First-principles data

When Al on Zr's site next to La on Hf's site in HfZrO4 in Pc (polar orthorhombic phase, Hf and Zr in alternate (001) planes, charge -2) is calculated with r²SCAN (remark: such values missed their lab check), the initial-state shift in O 1s core-electron binding energy (ΔCEBE) from its perfect-crystal value, for a single atom 4.2 Å from the defect center is -0.55 eV.